DFT results

Ca3SeC3 (space group P-6m2), -2.25% uniaxial strain along [0001], other dimensions held | DFT-r2SCAN | minimum optical phonon frequency ω_min at the Γ point (imaginary modes negative): 88.41 cm^-1
Tl₃IBr₂ (space group Immm, no. 71) | BEEF-vdW | computed bandgap energy: 2.50 eV
In₂CuGa₃O₆ (space group C2/m, no. 12) | MACE-MPA-0 (machine-learned potential) | ΔEf: -1.46 eV atom⁻¹
Sc2Ru2Al (space group Immm), on the lattice of Sc2Co2Al | DFT-r2SCAN (remark: without LO-TO splitting) | maximum zone-center phonon frequency (no LO-TO splitting): 458 cm^-1
ordered CaHf₁.₅Zr₀.₅Ir₂ (space group C222, no. 21) | r2SCAN+SOC | ΔEf: -0.82 eV atom⁻¹
Ba2Au (space group P-3m1) | SOGGA | volume per atom: 46.4 Å³/atom
ordered Cd₀.₅Hg₀.₅S₀.₅Se₀.₅ (space group Pmm2, no. 25) | Stillinger-Weber (force field) | volume per atom: 26.4 Å³/atom
Co₂Al₂PbSi (space group Imma, no. 74) | PBEsol+SOC | magnetization M: 0.16 μB per atom